DFT results

yttrium and molybdenum co-doped tetragonal-phase HfO₂ (P42/nmc), at 12.5% and 6.25% of cation sites, respectively, zero stress, one Hf₂₆Y₄Mo₂O₆₄ special quasirandom structure (SQS) by r²SCAN (remark: the same calculation in r2SCAN+rVV10 missed its lab check; the tetragonal cell is distorted, and is tetragonal only on average) => tr(ε^S)/3 (static, relative) 30.7, minimum principal static dielectric constant (clamped, constant strain) 23.4, intermediate principal static dielectric constant (strain-clamped) 32.4, largest principal static relative permittivity ε^S 36.1
monoclinic (P21/c) Hf0.25Zr0.75O2 with Al on 12.5% of the cation sites and compensating vacancies on 3.12% of the O sites, stress-free, one quasi-random Zr21Hf7Al4O62 cell by HSE06 => tr(ε^S)/3 (static, relative) 19.0, minimum principal static dielectric constant (clamped, constant strain) 15.7, intermediate principal static dielectric constant (strain-clamped) 20.4, largest principal static relative permittivity ε^S 21.0
strontium and tungsten co-doped Hf₀.₅Zr₀.₅O₂, monoclinic P21/c polymorph, 3.12% and 3.12% of cation sites respectively, zero stress, one Hf₁₅Zr₁₅SrWO₆₄ special quasirandom structure (SQS) by HSE06 => tr(ε^S)/3 (static, relative) 19.1, minimum principal static dielectric constant (clamped, constant strain) 15.8, intermediate principal static dielectric constant (strain-clamped) 19.8, largest principal static relative permittivity ε^S 21.7
P42/nmc-phase HfO₂ with 3.12% Al and 3.12% Y cation substitution, compensated by vacancies on 1.56% of the O sites, zero stress, one Hf₃₀AlYO₆₃ special quasirandom structure (SQS) by GGA-PBEsol (remark: the same calculation in r2SCAN+rVV10 missed its lab check; the tetragonal cell is distorted, and is tetragonal only on average) => tr(ε^S)/3 (static, relative) 31.5, minimum principal static dielectric constant (clamped, constant strain) 19.8, intermediate principal static dielectric constant (strain-clamped) 36.1, largest principal static relative permittivity ε^S 38.7
P21/c Hf₀.₇₅Zr₀.₂₅O₂ with 12.5% of the cations replaced by Y, charge-balanced by O vacancies at 3.12% site concentration, zero stress, one Hf₂₁Zr₇Y₄O₆₂ special quasirandom structure (SQS) by HSE06 => tr(ε^S)/3 (static, relative) 17.3, minimum principal static dielectric constant (clamped, constant strain) 15.2, intermediate principal static dielectric constant (strain-clamped) 17.6, largest principal static relative permittivity ε^S 19.1
16-formula-unit rock-salt MgO supercell with 1 Ti_Mg and 1 V_Mg, most stable configuration found, fully relaxed (zero stress), space group I4/mmm, a ≤ b ≤ c in pseudocubic setting, single domain, clamped, 0 K by r2SCAN+rVV10 with PBEsol's Born charges and ε∞ (remark: this method missed its lab check; r2SCAN+rVV10 misses the rise in permittivity seen in real (Be,Mg)O films) => average static dielectric constant 12.1, static dielectric constant along a 12.9, static dielectric tensor component εbb 12.9, total (ionic + electronic) dielectric constant in the c direction 10.5
tetragonal (P42/nmc) ZrO2 with Ge on 6.25% of the cation sites and Ti on 6.25% of the cation sites, stress-free, one quasi-random Zr28Ge2Ti2O64 cell by GGA-PBEsol (remark: the same calculation in r2SCAN+rVV10 missed its lab check) => tr(ε^S)/3 (static, relative) 44.0, minimum principal static dielectric constant (clamped, constant strain) 20.1, intermediate principal static dielectric constant (strain-clamped) 50.5, largest principal static relative permittivity ε^S 61.5
lanthanum and vanadium co-doped HfO₂, monoclinic P21/c polymorph, 6.25% and 6.25% of cation sites respectively, zero stress, one Hf₂₈La₂V₂O₆₄ special quasirandom structure (SQS) by LDA => tr(ε^S)/3 (static, relative) 20.9, minimum principal static dielectric constant (clamped, constant strain) 16.3, intermediate principal static dielectric constant (strain-clamped) 22.1, largest principal static relative permittivity ε^S 24.2
polar orthorhombic (Pca21) ZrO2 with Al on 12.5% of the cation sites and compensating vacancies on 3.12% of the O sites, with the dopants filling adjacent cation planes in turn, normal to the polar phase's c axis, stress-free, Zr28Al4O62 cell by r2SCAN+rVV10 (remark: the polar phase is strongly distorted) => tr(ε^S)/3 (static, relative) 26.3, static relative permittivity εr along the long axis a at constant strain 20.2, static relative permittivity εr along the b axis at constant strain 27.8, static dielectric constant along the polar c axis at fixed strain 30.7
germanium and tin co-doped tetragonal-phase ZrO₂ (P42/nmc), at 6.25% and 6.25% of cation sites, respectively, zero stress, one Zr₂₈Ge₂Sn₂O₆₄ special quasirandom structure (SQS) by r2SCAN+rVV10 (remark: this method missed its lab check; the cell is held, and may deform if free; functionals disagree widely) => tr(ε^S)/3 (static, relative) 44.2, minimum principal static dielectric constant (clamped, constant strain) 17.8, intermediate principal static dielectric constant (strain-clamped) 56.0, largest principal static relative permittivity ε^S 58.7
Nd-doped rutile TiO₂ with 1 Nd replacing Ti and 1 interstitial H per 16 formula units, configuration: lowest energy found, geometry: stress-free, space group: P1, axes: ideal rutile with a ≤ b, single domain, 0 K, fixed strain by LDA (remark: the same calculation in r2SCAN+rVV10 missed its lab check; the rutile cell is partly reconstructed; the rutile cell can't hold a distortion that may lower it; the cell is polar, so this may be a frozen ferroelectric's response; undoped rutile TiO2 comes out much too soft) => average static dielectric constant 147, static dielectric constant along a 111, static dielectric tensor component εbb 128, total (ionic + electronic) dielectric constant in the c direction 201
perovskite BaZrO3 with 2 Ga for Zr and 1 O vacancy in 8 formula units, lowest arrangement found, stress-free, space group Amm2, pseudocubic axes a ≤ b ≤ c, single domain at 0 K and fixed strain by LDA (remark: the same calculation in r2SCAN+rVV10 missed its lab check) => average static dielectric constant 37.8, static dielectric constant along a 34.0, static dielectric tensor component εbb 34.0, total (ionic + electronic) dielectric constant in the c direction 45.6
CaTiO₃ in the perovskite structure with 2 Na and 2 Nb substituting for Ca and Ti, respectively, per 8 f.u., single SQS cell clamped at its stress-free shape and volume, P1 space group, pseudocubic setting with a ≤ b ≤ c, one domain, T = 0 K by GGA-PBEsol (remark: the same calculation in r2SCAN+rVV10 missed its lab check; the perovskite cell's tilts and polarity may come from its cation order; the cell is polar, so this may be a frozen ferroelectric's response; r2SCAN+rVV10 overestimates undoped CaTiO3's permittivity) => average static dielectric constant 129, static dielectric constant along a 176, static dielectric tensor component εbb 142, total (ionic + electronic) dielectric constant in the c direction 68.8
P21/c ZrO₂ with Se substituting for 3.12% of the anions, supercell of Zr₃₂O₆₂Se₂, σij = 0 for all components by LDA => tr(ε^S)/3 (static, relative) 21.3, minimum principal static dielectric constant (clamped, constant strain) 17.3, intermediate principal static dielectric constant (strain-clamped) 21.7, largest principal static relative permittivity ε^S 24.9
HfO₂ in the tetragonal P42/nmc structure with K replacing 6.25% of the cations, charge-balanced by vacancies on 4.69% of the O sites, zero stress, one Hf₃₀K₂O₆₁ special quasirandom structure (SQS) by HSE06 (remark: the same calculation in r2SCAN+rVV10 missed its lab check; the tetragonal cell is distorted, and is tetragonal only on average; the cell is held, and may deform if free) => tr(ε^S)/3 (static, relative) 33.6, minimum principal static dielectric constant (clamped, constant strain) 22.5, intermediate principal static dielectric constant (strain-clamped) 25.4, largest principal static relative permittivity ε^S 52.8
P21/c ZrO₂ with 12.5% of the cations replaced by Pr, charge-balanced by O vacancies at 3.12% site concentration, zero stress, one Zr₂₈Pr₄O₆₂ special quasirandom structure (SQS) by LDA => tr(ε^S)/3 (static, relative) 19.8, minimum principal static dielectric constant (clamped, constant strain) 16.9, intermediate principal static dielectric constant (strain-clamped) 20.4, largest principal static relative permittivity ε^S 22.1